crystal & space group & method & L* value & CIE 1976 a* coordinate & CIELAB b* (+ yellow, − blue) & chroma in the CIE L*a*b* colour space \\
\hline
orthorhombic SnAu$_2$Sc$_3$ & Cmmm & r²SCAN & 72 & 2 & -2 & 3 \\
rhombohedral Zn$_2$Ag$_{15}$Y$_2$ & R$\bar{3}$m & r²SCAN & 89 & -2 & 14 & 14 \\
Sr2Pt4Ga3Sn & P-4m2 & r²SCAN & 84 & -2 & 8 & 9 \\
orthorhombic ZnCuHf & Immm & r²SCAN & 81 & -1 & 10 & 10 \\